GFN1-xTB (tight binding) predicts that GeSi3 (P2/m) (+1% uniaxial strain along [100], other dimensions held) has a strain energy E_s of 1.113 meV per atom and a uniaxial normal stress (compression negative) of 1.573 GPa.